DFT results

The (1 0 0) surface plane of Ti3As in P42/n, #86 (terminated by Ti over As and Ti) was studied in DFT-r2SCAN, where its site-projected magnetic moment of the outermost Ti atoms equals 1.22 μB.
The (1 1 0) surface plane of K2MnS2 in Ibam, #72 (terminated by K over S) was studied in r²SCAN+rVV10, where its site-projected magnetic moment of the outermost Mn atoms equals 4.01 μB.
The (10-1) surface of Sr2YOsO6 in P21/c (ending in O over O and O) was studied in DFT-r2SCAN, where its site-projected magnetic moment of the outermost Os atoms equals 1.15 μB.
Within DFT-r2SCAN, the (1 1 0) surface plane of manganese (Mn) in P4132, #213 (terminated by half a plane of Mn over Mn) is found to have a site-projected magnetic moment of the outermost Mn atoms of 4.17 μB.